DFT results

Formula, System, Method, Remark, Result
reaction [Fe(C2O4)(H2O)4] + C2O4²⁻ ⇌ [Fe(C2O4)2(H2O)2]²⁻ + 2 H2O in aqueous solution, "ligand, in any protonation state: oxalate", LC-ωPBE-D3(BJ)/SMD//B3LYP-D4 with no outer waters, the same calculation in ωB97M-V/SMD missed its lab check; the method's mean absolute error on like measurements is 10.4 log units, lg K for complex formation at 25 °C 10.4
the aqueous equilibrium [Sn(H2PO4)(H2O)4]⁺ + H2PO4⁻ ⇌ [Sn(H2PO4)2(H2O)] + 3 H2O, "ligand, in any protonation state: phosphate", ωB97M-V/SMD//B3LYP-D4 with no outer waters, this method missed its lab check; the method's mean absolute error on like measurements is 9.3 log units, lg K for complex formation at 25 °C 10.4; standard molar Gibbs energy of reaction at 25 °C -59.5 kJ/mol
formation of [Au(C3H4N2)2]⁺ from [Au(C3H4N2)(H2O)]⁺ and C3H4N2 in aqueous solution with release of H2O, "ligand, in any protonation state: pyrazole", ωB97M-V/C-PCM//B3LYP-D4 with no outer waters, the same calculation in ωB97M-V/SMD missed its lab check, lg K for complex formation at 25 °C 9.8
complexation reaction [SnCl2(H2O)] + Cl⁻ ⇌ [SnCl3]⁻ + H2O in aqueous solution, -, r2SCAN-D4/SMD//B3LYP-D4 with 12 explicit outer waters, the same calculation in ωB97M-V/SMD missed its lab check; the method's mean absolute error on like measurements is 2.9 log units, lg K for complex formation at 25 °C -1.7
aqueous equilibrium [Sn(H2O)5]²⁺ + C10H12N2O8⁴⁻ ⇌ [Sn(C10H12N2O8)]²⁻ + 5 H2O, "ligand, in any protonation state: ethylenediaminetetraacetate", PBE0-D3(BJ)/SMD//B3LYP-D4 with 12 explicit outer waters, the same calculation in ωB97M-V/SMD missed its lab check; the method's mean absolute error on like measurements is 3.3 log units, lg K for complex formation at 25 °C 31.5
reaction [Ir(H2O)6]³⁺ + C2H4NO2⁻ ⇌ [Ir(C2H4NO2)(H2O)4]²⁺ + 2 H2O in aqueous solution, "ligand, in any protonation state: glycinate", ωB97M-V/C-PCM//B3LYP-D4 with no outer waters, the same calculation in ωB97M-V/SMD missed its lab check, lg K for complex formation at 25 °C 40.8
aqueous complexation of [Bi(C6H4O2)(H2O)3]⁺ by C6H4O2²⁻ yielding [Bi(C6H4O2)2(H2O)]⁻ + 2 H2O, "ligand, in any protonation state: catecholate", ωB97M-V/SMD//B3LYP-D4 with 12 explicit outer waters, this method missed its lab check; the method's mean absolute error on like measurements is 2.5 log units, lg K for complex formation at 25 °C 15.8; standard molar Gibbs energy of reaction at 25 °C -90.4 kJ/mol
reaction [Cu(H2PO4)2(H2O)3] + H2PO4⁻ ⇌ [Cu(H2PO4)3(H2O)2]⁻ + H2O in aqueous solution, "ligand, in any protonation state: phosphate", PBE0-D3(BJ)/SMD//B3LYP-D4 with 12 explicit outer waters, the same calculation in ωB97M-V/SMD missed its lab check; the method's mean absolute error on like measurements is 3.3 log units; a species may have a lower form, lg K for complex formation at 25 °C 2.5